* perovskite-type BLaRh3: r2SCAN meta-GGA states at the Fermi level per eV per atom of its element (La 5d) 0.098, states at the Fermi level per eV per atom of its element (La 4f) 0.008, states at the Fermi level per eV per atom of its element (Rh 4d) 0.85, states at the Fermi level per eV per atom of its element (B 2p) 0.040
* Ni-Ru-Ir compound NiRuIr [Imm2, orthorhombic]: r2SCAN meta-GGA states at the Fermi level per eV per atom of its element (Ni 3d) 0.83, states at the Fermi level per eV per atom of its element (Ru 4d) 0.97, states at the Fermi level per eV per atom of its element (Ir 5d) 0.64